formula, functional, remark, result
decomposition of adsorbed SiH3N(CH3)2 to adsorbed N(CH3)2 and adsorbed SiH3 on the Mo(321) surface, r2SCAN+rVV10//rev-vdW-DF2, the same calculation in rev-vdW-DF2 missed its lab check; it probably has a faster way to split, "intrinsic activation energy of the surface step, from the adsorbed reactant 0.24 eV; apparent activation energy relative to the gas-phase reactant -3.10 eV"
dissociation of adsorbed cyclo[CH2CH2CH2CH2CHCH] into cyclo[CH2CH2CH2CHCHCH]* and H* on Ru(10-15), optB88-vdW//rev-vdW-DF2, the same calculation in rev-vdW-DF2 missed its lab check, "intrinsic activation energy of the surface step, from the adsorbed reactant 0.08 eV; apparent activation energy relative to the gas-phase reactant -1.79 eV"
the reaction RhO(EtCp)* → Rh(EtCp)* + O* on Rh(111), rev-vdW-DF2, this method missed its lab check, "intrinsic activation energy of the surface step, from the adsorbed reactant 0.14 eV"